Calculated properties

At the LDA on r2SCAN+rVV10 geometries level, a freestanding (-101)-oriented monoclinic HfO2 (P21/c) thin film with a thickness of 8 cation layers (each surface carrying 1 added HCl per 35 Å²) (remark: not checked against measurements) shows a surface energy (mean of both faces, relative to the crystal and free HCl at 0 K) of 0.61 J/m^2, an energy measured from the monoclinic (P21/c) bulk and a reservoir of free HCl at 0 K of 164.4 meV per cation and an E_ads per HCl on the clean slab (negative if exothermic) of -2.395 eV.
At the LDA on r2SCAN+rVV10 geometries level, a free-standing (110) slab of polar orthorhombic (Pca21) ZrO2 with 8 cation layers (P ∥ c, 2 × (O → 2 F) per face, 37 Å² cell) (remark: not checked against measurements) shows a surface energy (mean of both faces, relative to the crystal and free HF and H2O at 0 K) of -0.44 J/m^2, an energy with respect to the bulk monoclinic (P21/c) phase and isolated HF and H2O molecules at 0 K of -86.6 meV per cation, a bulk energy of the parent phase with respect to monoclinic P21/c bulk of 40.1 meV per cation, a ΔE_rxn per O exchanged for 2 F (clean-slab reference, HF consumed, H2O formed, negative if favored) of -2.505 eV and an unsigned vacuum potential jump ΔV_vac between opposite faces of 0.01 eV.
At the one-shot HSE06 on r2SCAN+rVV10 orbitals and geometries level, a freestanding (-111)-oriented monoclinic Hf0.5Zr0.5O2 (P21/c) thin film with a thickness of 8 cation layers (alternating Hf and Zr planes, 4 O per surface per 44 Å² cell replaced by 2 F each) (remark: not checked against measurements) shows a surface energy (mean of both faces, relative to the crystal and free HF and H2O at 0 K) of -0.95 J/m^2, an energy with respect to the bulk monoclinic (P21/c) phase and isolated HF and H2O molecules at 0 K of -163.6 meV per cation, a ΔE_rxn per O exchanged for 2 F (clean-slab reference, HF consumed, H2O formed, negative if favored) of -1.395 eV and an ionization potential change ΔI compared with the bare slab (bulk valence band top to vacuum level, both faces averaged) of 2.55 eV.